| Compound | System | Functional | Remark | Marcus capture barrier (electron capture at charge +1) [eV] |
|---|---|---|---|---|
| monoclinic hafnium(IV) oxide | H_i-F_i pair, net spin 1 μB at charge +1 and 0 μB at charge 0 | HSE | from an extrapolated curve; such barriers missed their lab check, and real ones can be far lower | 1.71 |
| elemental silicon | O_i-Se_Si pair, net spin 1 μB at charge +1 and 0 μB at charge 0 | HISS | other motions may carry the capture; such barriers missed their lab check, and real ones can be far lower | 0.05 |